Simulation summary

Within DFT (r2SCAN), CaInSeS (R3m) (cell parameters taken from CaYSeS) is found to have a lowest optical phonon at the zone centre (negative if imaginary) of 89.71 cm⁻¹. Within DFT (PBEsol), SnPbGe4 (Imm2) (+2.25% shear strain between [010] and [100]) is found to have a lowest optical phonon at the zone centre (negative if imaginary) of 29.54 cm⁻¹. Within MACE-MPA-0 (machine-learned potential), NbTa2C2 (R-3m) is found to have a lowest optical phonon at the zone centre (negative if imaginary) of 97.31 cm⁻¹. BaCaAu2Ag2 (P-3m1) (at 4 GPa) was studied in hybrid DFT (HSE06), where its lowest optical phonon at the zone centre (negative if imaginary) equals 53.16 cm⁻¹. CsAg2Cl3 (Immm) was studied in DFT (r2SCAN), where its lowest optical phonon at the zone centre (negative if imaginary) equals 32.41 cm⁻¹, its mean electronic relative permittivity equals 3.342 and its long-wavelength refractive index (mean over directions) equals 1.828. In2BiSbSe4 (P2/m) (+0.8% (001) biaxial strain) was studied in PET-OMAD-S (machine-learned potential), where its lowest optical phonon at the zone centre (negative if imaginary) equals 41.83 cm⁻¹. CsAuZnTe2 (Cmme) was studied in DFT (PBEsol), where its lowest optical phonon at the zone centre (negative if imaginary) equals 18.29 cm⁻¹, its mean electronic relative permittivity equals 6.988 and its long-wavelength refractive index (mean over directions) equals 2.643. Within DFT (PBEsol), BaSn2O3 (C2/c) (+0.75% shear strain between [001] and [010]) is found to have a lowest optical phonon at the zone centre (negative if imaginary) of 41.04 cm⁻¹, a mean electronic relative permittivity of 6.203 and a long-wavelength refractive index (mean over directions) of 2.491. TaTiGe2Si2 (C2/m) was studied in DFT (PBEsol), where its lowest optical phonon at the zone centre (negative if imaginary) equals 133.9 cm⁻¹, its electron-phonon coupling constant λ equals 0.407 and its electrons' mean free path at 300 K equals 6.871 nm. Within DFT (r2SCAN), GaAlPBi (P3m1) (remark: metallic, and in good metals electrons carry most of the heat; the lattice part leaves out scattering by electrons, so may be too high) is found to have a lowest optical phonon at the zone centre (negative if imaginary) of 55.28 cm⁻¹, a mean lattice thermal conductivity at 300 K of 17.46 W/(m K), a lattice thermal conductivity across the c axis at 300 K of 19.94 W/(m K), a lattice thermal conductivity along the c axis at 300 K of 12.50 W/(m K) and a mean lattice thermal conductivity at 300 K with a single isotope of each element of 17.56 W/(m K). Within MACE-MPA-0 (machine-learned potential), Ca2Ga3Al (Cm) is found to have a lowest optical phonon at the zone centre (negative if imaginary) of 88.70 cm⁻¹. Within PET-OMat-S (machine-learned potential), Cr4PtGaS8 (F-43m) is found to have a lowest optical phonon at the zone centre (negative if imaginary) of -100.4 cm⁻¹. CaSc2ZrO6 (R-3) was studied in hybrid DFT (HSE06), where its lowest optical phonon at the zone centre (negative if imaginary) equals 142.1 cm⁻¹. MoPt (Pmma) was studied in AM05, where its lowest optical phonon at the zone centre (negative if imaginary) equals 98.80 cm⁻¹. Within EAM (force field), TaW2Mo (Immm) (external pressure of 8 GPa) is found to have a lowest optical phonon at the zone centre (negative if imaginary) of 120.3 cm⁻¹. Ba2V3O9 (P2_1) (uniaxial ε_[001] = +2.25%, ε⊥ = 0) was studied in DFT (r2SCAN), where its lowest optical phonon at the zone centre (negative if imaginary) equals 49.01 cm⁻¹.